Computed values

Within HSE06 (partly with r²SCAN force constants) + T-matrix and Boltzmann transport, a Nb dopant on a Si site (Nb_{Si}) in β-SiC (defect charge +1, conc. 1E20 cm-3, temp. 300 K, relaxation-time approx., w/o free-carrier scattering) (remark: the same calculation in r2SCAN missed its lab check on dopants that give free carriers; the defect's scattering is probably a little low; may not be converged in the phonon mesh; from a small supercell, whose images affect the defect strongly) is found to have a phonon frequency (below which 50% of the heat is carried) of 2.2 THz and a phonon mean free path (below which 50% of the heat is carried) of 1700 nm.
Within r²SCAN + T-matrix and Boltzmann transport, interstitial Li in wurtzite BeO [P63mc] (charge +1, no free-carrier scattering, 1e20 defects/cm³, 300 K, relaxation-time approximation) (remark: this method missed its lab check on dopants that give free carriers; the defect's scattering is probably a little low) is found to have a phonon frequency (below which 50% of the heat is carried) of 8.2 THz and a phonon mean free path (below which 50% of the heat is carried) of 74 nm.
Within r²SCAN + T-matrix and Boltzmann transport, an As interstitial defect (As_{i}) in cubic diamond (C) (charge state +2, 1 unpaired electron, free-carrier scattering neglected, defect concentration 1 × 10²⁰ cm⁻³, T = 300 K, RTA) (remark: this method missed its lab check on dopants that give free carriers; leaves out scattering by the defect's spin or reorientation) is found to have a phonon frequency (below which 50% of the heat is carried) of 4.6 THz and a phonon mean free path (below which 50% of the heat is carried) of 900 nm.
Interstitial As in zinc-blende BP [F-43m] (charge -1, no free-carrier scattering, 1e20 defects/cm³, 300 K, relaxation-time approximation) was studied in HSE06 (partly with r²SCAN force constants) + T-matrix and Boltzmann transport (remark: the same calculation in r2SCAN missed its lab check on dopants that give free carriers; from a small supercell, whose images affect the defect strongly), where its phonon frequency (below which 50% of the heat is carried) equals 2.7 THz and its phonon mean free path (below which 50% of the heat is carried) equals 730 nm.
Within r²SCAN + T-matrix and Boltzmann transport, interstitial Zn in alpha-Al2O3 [R-3c] (charge +2, no free-carrier scattering, 1e20 defects/cm³, 300 K, relaxation-time approximation) (remark: this method missed its lab check on dopants that give free carriers; the defect's scattering is probably a little low) is found to have a phonon frequency (below which 50% of the heat is carried) of 3.9 THz and a phonon mean free path (below which 50% of the heat is carried) of 56 nm.
A C interstitial defect (C_{i}) in MgO (neutral defect with 2 unpaired electrons, concentration 1 × 10²⁰ cm⁻³, T = 300 K, RTA) was studied in PBEsol (partly with r²SCAN force constants) + T-matrix and Boltzmann transport (remark: the same calculation in r2SCAN missed its lab check; leaves out scattering by the defect's spin or reorientation), where its phonon frequency (below which 50% of the heat is carried) equals 5.7 THz and its phonon mean free path (below which 50% of the heat is carried) equals 30 nm.
Within r²SCAN + T-matrix and Boltzmann transport, interstitial H in wurtzite GaN [P63mc] (charge +1, no free-carrier scattering, 1e20 defects/cm³, 300 K, relaxation-time approximation) (remark: this method missed its lab check on dopants that give free carriers; the defect's scattering is probably a little low; rough, as an atom is too loosely held to be harmonic) is found to have a phonon frequency (below which 50% of the heat is carried) of 2.7 THz and a phonon mean free path (below which 50% of the heat is carried) of 250 nm.
A Sr dopant on a Ga site (Sr_{Ga}) in GaAs (1E20 defects/cm3 of charge -1, Sr relaxes away from the ideal site, no phonon scattering by carriers, single-mode RTA, 300 K) was studied in r²SCAN + T-matrix and Boltzmann transport (remark: this method missed its lab check on dopants that give free carriers; the defect's scattering is probably a little low; rough, as an atom is too loosely held to be harmonic), where its phonon frequency (below which 50% of the heat is carried) equals 2.4 THz and its phonon mean free path (below which 50% of the heat is carried) equals 66 nm.
Within HSE06 (partly with r²SCAN force constants) + T-matrix and Boltzmann transport, a vacancy on Si's site in diamond cubic Si [Fd-3m] (charge +2, no free-carrier scattering, 1e20 defects/cm³, 300 K, relaxation-time approximation) (remark: the same calculation in r2SCAN missed its lab check on dopants that give free carriers; the change in the bonds probably reaches beyond the atoms calculated; from a small supercell, whose images affect the defect strongly; a lower structure may have been missed; this charge state may not be the stable one; rough, as an atom is too loosely held to be harmonic) is found to have a phonon frequency (below which 50% of the heat is carried) of 2.4 THz and a phonon mean free path (below which 50% of the heat is carried) of 61 nm.
Within r²SCAN + T-matrix and Boltzmann transport, the hafnium monovacancy (V_Hf) in baddeleyite-type HfO2 (defect charge -4, conc. 1E20 cm-3, temp. 300 K, relaxation-time approx., w/o free-carrier scattering) (remark: this method missed its lab check on dopants that give free carriers; the defect's scattering is probably a little low; the change in the bonds probably reaches beyond the atoms calculated; the host's anharmonic force constants fit less well than usual; a lower structure may have been missed; this charge state may not be the stable one) is found to have a phonon frequency (below which 50% of the heat is carried) of 2.1 THz and a phonon mean free path (below which 50% of the heat is carried) of 22 nm.
Within PBEsol (partly with r²SCAN force constants) + T-matrix and Boltzmann transport, a Ni interstitial defect (Ni_{i}) in Ge (charge state 0, defect concentration 1×10²⁰ cm⁻³, T = 300 K, within the RTA) (remark: the same calculation in r2SCAN missed its lab check; the host's gap nearly or wholly closes in this functional; rough, as an atom is too loosely held to be harmonic; sensitive to a small gap between the defect's levels) is found to have a phonon frequency (below which 50% of the heat is carried) of 0.96 THz and a phonon mean free path (below which 50% of the heat is carried) of 870 nm.
Interstitial H in cubic BAs [F-43m] (neutral, 1 unpaired electron, 1e20 defects/cm³, 300 K, relaxation-time approximation) was studied in HSE06 (partly with r²SCAN force constants) + T-matrix and Boltzmann transport (remark: the same calculation in r2SCAN missed its lab check; leaves out scattering by the defect's spin or reorientation; from a small supercell, whose images affect the defect strongly; rough, as an atom is too loosely held to be harmonic), where its phonon frequency (below which 50% of the heat is carried) equals 4.4 THz and its phonon mean free path (below which 50% of the heat is carried) equals 220 nm.
Li on In's site in ZnInGaO4 [R3m] (ordered model, charge -2, no free-carrier scattering, 1e20 defects/cm³, 300 K, relaxation-time approximation) was studied in HSE06 (partly with r²SCAN force constants) + T-matrix and Boltzmann transport (remark: the same calculation in r2SCAN missed its lab check on dopants that give free carriers; the defect's scattering is probably a little low; the real, disordered material conducts heat much less well; rough, as an atom is too loosely held to be harmonic), where its phonon frequency (below which 50% of the heat is carried) equals 1.4 THz and its phonon mean free path (below which 50% of the heat is carried) equals 240 nm.
Within PBEsol (partly with r²SCAN force constants) + T-matrix and Boltzmann transport, a Si dopant on a P site (Si_{P}) in zinc-blende AlP (defect charge -1, conc. 1E20 cm-3, temp. 300 K, relaxation-time approx., w/o free-carrier scattering) (remark: the same calculation in r2SCAN missed its lab check on dopants that give free carriers; the defect's scattering is probably a little low; the change in the bonds probably reaches beyond the atoms calculated) is found to have a phonon frequency (below which 50% of the heat is carried) of 2.5 THz and a phonon mean free path (below which 50% of the heat is carried) of 320 nm.
Interstitial O in wurtzite AlN [P63mc] (charge -2, no free-carrier scattering, 1e20 defects/cm³, 300 K, relaxation-time approximation) was studied in HSE06 (partly with r²SCAN force constants) + T-matrix and Boltzmann transport (remark: the same calculation in r2SCAN missed its lab check on dopants that give free carriers; the defect's scattering is probably a little low), where its phonon frequency (below which 50% of the heat is carried) equals 3.0 THz and its phonon mean free path (below which 50% of the heat is carried) equals 360 nm.
A vanadium dopant on a Ge site in zinc-blende Ge0.5Si0.5 (ordered cell, q = -1, 2 unpaired spins, no phonon-electron scattering, n_def = 1e20 cm⁻³, 300 K, BTE-RTA) was studied in r²SCAN + T-matrix and Boltzmann transport (remark: this method missed its lab check on dopants that give free carriers; leaves out scattering by the defect's spin or reorientation; the real, disordered material conducts heat much less well), where its phonon frequency (below which 50% of the heat is carried) equals 1.7 THz and its phonon mean free path (below which 50% of the heat is carried) equals 580 nm.
A B dopant on a N site (B_{N}) in β-Si3N4 (2c (on the threefold axis) N site, neutral, B relaxed off the site, 1e20 defects/cm³, 300 K, relaxation-time approximation) was studied in r²SCAN + T-matrix and Boltzmann transport (remark: this method missed its lab check; this method makes the pure crystal's conductivity far too high), where its phonon frequency (below which 50% of the heat is carried) equals 3.8 THz and its phonon mean free path (below which 50% of the heat is carried) equals 420 nm.
Within PBEsol (partly with r²SCAN force constants) + T-matrix and Boltzmann transport, a Mg dopant on a Sn site (Mg_{Sn}) in tetragonal rutile SnO2 (defect charge -2, conc. 1E20 cm-3, temp. 300 K, relaxation-time approx., w/o free-carrier scattering) (remark: the same calculation in r2SCAN missed its lab check on dopants that give free carriers; the defect's scattering is probably a little low) is found to have a phonon frequency (below which 50% of the heat is carried) of 2.6 THz and a phonon mean free path (below which 50% of the heat is carried) of 66 nm.
Within r²SCAN + T-matrix and Boltzmann transport, a Ge dopant on an Al site (Ge_{Al}) in AlAs (defect charge +1, conc. 1E20 cm-3, temp. 300 K, relaxation-time approx., w/o free-carrier scattering) (remark: this method missed its lab check on dopants that give free carriers; the defect's scattering is probably a little low) is found to have a phonon frequency (below which 50% of the heat is carried) of 2.1 THz and a phonon mean free path (below which 50% of the heat is carried) of 250 nm.
Within PBEsol (partly with r²SCAN force constants) + T-matrix and Boltzmann transport, an O dopant on a Sb site (O_{Sb}) in AlSb (1E20 defects/cm3 of charge -1, O relaxes away from the ideal site, no phonon scattering by carriers, single-mode RTA, 300 K) (remark: the same calculation in r2SCAN missed its lab check on dopants that give free carriers; the defect's scattering is probably a little low) is found to have a phonon frequency (below which 50% of the heat is carried) of 0.80 THz and a phonon mean free path (below which 50% of the heat is carried) of 360 nm.
A Sb dopant on a Zn site (Sb_{Zn}) in ZnO (defect charge +3, conc. 1E20 cm-3, temp. 300 K, relaxation-time approx., w/o free-carrier scattering) was studied in PBEsol (partly with r²SCAN force constants) + T-matrix and Boltzmann transport (remark: the same calculation in r2SCAN missed its lab check on dopants that give free carriers; the defect's scattering is probably a little low; the change in the bonds probably reaches beyond the atoms calculated), where its phonon frequency (below which 50% of the heat is carried) equals 1.9 THz and its phonon mean free path (below which 50% of the heat is carried) equals 70 nm.
Within r²SCAN + T-matrix and Boltzmann transport, P on Ga's site in α-Ga2O3 [R-3c] (neutral, 1e20 defects/cm³, 300 K, relaxation-time approximation) (remark: this method missed its lab check) is found to have a phonon frequency (below which 50% of the heat is carried) of 2.5 THz and a phonon mean free path (below which 50% of the heat is carried) of 67 nm.
Within HSE06 (partly with r²SCAN force constants) + T-matrix and Boltzmann transport, Er on In's site in bixbyite In2O3 [Ia-3] (C2-symmetric In site, neutral, 1e20 defects/cm³, 300 K, relaxation-time approximation) (remark: the same calculation in r2SCAN missed its lab check) is found to have a phonon frequency (below which 50% of the heat is carried) of 1.5 THz and a phonon mean free path (below which 50% of the heat is carried) of 120 nm.
A Sb dopant on an In site (Sb_{In}) in InAs (defect charge +2, conc. 1E20 cm-3, temp. 300 K, relaxation-time approx., w/o free-carrier scattering) was studied in r²SCAN + T-matrix and Boltzmann transport (remark: this method missed its lab check on dopants that give free carriers; the defect's scattering is probably a little low; the host's gap nearly or wholly closes in this functional), where its phonon frequency (below which 50% of the heat is carried) equals 1.0 THz and its phonon mean free path (below which 50% of the heat is carried) equals 430 nm.